First-principles data

When the In-vacancy pair (In_Hf–Va_O) in monoclinic hafnium oxide in P21/c (charge -3, on the O site with 3 Hf at 2.04 to 2.14 Å, atom: Hf with 6 O at 2.12 to 2.26 Å, 2.0 Å from the defect) is calculated with PBEsol ΔSCF on r²SCAN geometries (remark: such values missed their lab check, which had only other elements; the frozen core may make Hf's shifts 10 to 20% too large), the core-level Hf 4f binding-energy shift (relative to the perfect crystal) is -1.84 eV.